{"compound": "monoclinic ZrO2", "space_group": "P21/c", "system": "Hf on Zr's site next to La on Zr's site, charge 0, spin 1/2, about C1 symmetry, nucleus: La with 7 O at 2.25 to 2.45 Å, part of the defect, 2.38 Å from the atom with the most spin", "method": "DD-PBE0 on HSE06 geometries", "remark": "a lower, rearranged state exists", "Voronoi spin population of the atom [electrons]": 0.022}
{"compound": "cubic O3Y2", "system": "germanium–vacancy defect pair (Ge_{Y}–V_{Y}), charge -1, spin 1/2, on the Y site with 6 O at a mean 2.28 Å and the Y site with 6 O at a mean 2.28 Å, about C1 symmetry, nucleus: Y with 6 O at 2.20 to 2.49 Å, 2.21 Å from the atom with the most spin", "method": "PBEsol on HSE06 geometries", "remark": "this charge is never the stable one", "Voronoi spin population of the atom [electrons]": -0.012}
{"compound": "alpha-quartz O2Si", "space_group": "P3221", "system": "rhenium at the silicon position (Re_{Si}), charge +2, spin 1/2, about C2 symmetry, nucleus: Re with 4 O at 1.77 Å, part of the defect and with the most spin", "method": "HSE", "Voronoi spin population of the atom [electrons]": 0.655, "net s-electron spin within the atom's projector augmented-wave sphere [electrons]": 0.014, "integrated p spin density inside the atomic PAW sphere [electrons]": -0.004, "integrated d spin density inside the atomic PAW sphere [electrons]": 0.653}
{"compound": "diamond cubic Si", "space_group": "Fd-3m", "system": "zinc–chromium defect pair (Zn_{Si}–Cr_{i}), charge 0, spin 2, about Cs symmetry, nucleus: Si with 4 Si at 2.33 to 2.36 Å, 4.88 Å from the atom with the most spin", "method": "DD-PBE0 on HSE06 geometries", "Voronoi spin population of the atom [electrons]": 0.027}
{"compound": "4H-CSi", "system": "magnesium–phosphorus defect pair (Mg_{Si}–P_{Si}), 4H polytype, charge 0, spin 1/2, on the quasi-cubic site of Si and the quasi-cubic site of Si, about C1 symmetry, nucleus: Si with 4 C at 1.85 to 1.91 Å, 1.85 Å from the atom with the most spin", "method": "DD-PBE0 on HSE06 geometries", "Voronoi spin population of the atom [electrons]": 0.004}
{"compound": "zinc-blende GaP", "space_group": "F-43m", "system": "Cd on Ga's site next to a vacancy of P, charge +1, spin 1/2, about Cs symmetry, nucleus: P with 4 Ga at 2.36 to 2.37 Å, 5.8 Å from the atom with the most spin, mean of 2 alike", "method": "HSE", "remark": "this charge is never the stable one", "Voronoi spin population of the atom [electrons]": 0.005, "net s-electron spin within the atom's projector augmented-wave sphere [electrons]": 0.001, "integrated p spin density inside the atomic PAW sphere [electrons]": 0.002}
{"compound": "alpha-Al2O3", "space_group": "R-3c", "system": "Mo on Al's site, charge 0, spin 3/2, about C3 symmetry, nucleus: Mo with 6 O at 2.03 to 2.08 Å, part of the defect and with the most spin", "method": "r²SCAN on HSE06 geometries", "Voronoi spin population of the atom [electrons]": 2.354}
{"compound": "HfZrO4", "space_group": "Pc", "system": "W on Hf's site next to a vacancy of O, polar orthorhombic phase, Hf and Zr in alternate (001) planes, charge 0, spin 1, on the O site with 2 Hf and 2 Zr at a mean 2.19 Å, about C1 symmetry, nucleus: Hf with 7 O at 2.05 to 2.25 Å, 3.49 Å from the atom with the most spin", "method": "HSE", "Voronoi spin population of the atom [electrons]": 0.004, "integrated d spin density inside the atomic PAW sphere [electrons]": 0.003}
{"compound": "monoclinic HfO2", "system": "tantalum–zirconium defect pair (Ta_{Hf}–Zr_{Hf}), charge 0, spin 1/2, about C1 symmetry, nucleus: Hf with 7 O at 2.04 to 2.25 Å, 3.42 Å from the atom with the most spin", "method": "DD-PBE0 on HSE06 geometries", "Voronoi spin population of the atom [electrons]": 0.009}
{"compound": "zircon-type O4SiZr", "system": "fluorine–vacancy defect pair (F_{O}–V_{Si}), charge 0, spin 1/2, about Cs symmetry, nucleus: Si with 4 O at 1.62 to 1.64 Å, 3.38 Å from the atom with the most spin", "method": "PBEsol on HSE06 geometries", "Voronoi spin population of the atom [electrons]": 0.000}
{"compound": "zinc-blende GaAs", "space_group": "F-43m", "system": "Ga on As's site next to a vacancy of As, charge 0, spin 1/2, about C1 symmetry, nucleus: Ga with 3 As at 2.43 to 2.51 Å and 1 Ga at 2.48 Å, 2.48 Å from the atom with the most spin", "method": "HSE", "Voronoi spin population of the atom [electrons]": 0.133, "net s-electron spin within the atom's projector augmented-wave sphere [electrons]": 0.033, "integrated p spin density inside the atomic PAW sphere [electrons]": 0.089, "integrated d spin density inside the atomic PAW sphere [electrons]": 0.007}
{"compound": "diamond-cubic Ge", "space_group": "Fd-3m", "system": "carbon–vacancy defect pair (C_{Ge}–V_{Ge}), at the measured lattice, charge -2, spin 1, about Cs symmetry, nucleus: Ge with 4 Ge at 2.44 to 2.48 Å, 3.55 Å from the atom with the most spin", "method": "PBEsol on HSE06 geometries", "Voronoi spin population of the atom [electrons]": 0.031}
{"compound": "zinc-blende GeSi", "system": "manganese at the silicon position (Mn_{Si}), an ordered alloy, charge +1, spin 1, about Td symmetry, nucleus: Mn with 4 Ge at 2.51 Å, part of the defect and with the most spin", "method": "PBEsol on HSE06 geometries", "remark": "may be spin-contaminated", "Voronoi spin population of the atom [electrons]": 3.494}
{"compound": "HfO4Si", "space_group": "I41/amd", "system": "silicon–titanium defect pair (Si_{Hf}–Ti_{Hf}), charge -1, spin 1/2, about Cs symmetry, nucleus: Hf with 8 O at 2.13 to 2.33 Å, 3.47 Å from the atom with the most spin", "method": "r²SCAN on HSE06 geometries", "Voronoi spin population of the atom [electrons]": 0.004}
{"compound": "tetragonal rutile O2Sn", "system": "gallium–nitrogen defect pair (Ga_{Sn}–N_{O}), charge -1, spin 1/2, about C2v symmetry, nucleus: Sn with 6 O at 2.04 to 2.07 Å, 4.76 Å from the atom with the most spin", "method": "r²SCAN on HSE06 geometries", "Voronoi spin population of the atom [electrons]": -0.001}
{"compound": "hexagonal La2O3", "space_group": "P-3m1", "system": "N on O's site next to N on O's site, charge +1, spin 1/2, on the O site with 6 La at a mean 2.73 Å and the O site with 4 La at a mean 2.39 Å, about Cs symmetry, nucleus: La with 6 O at 2.33 to 2.73 Å and 1 N at 2.91 Å, 2.91 Å from the atom with the most spin, mean of 2 alike", "method": "r²SCAN on HSE06 geometries", "remark": "this charge is never the stable one", "Voronoi spin population of the atom [electrons]": 0.006}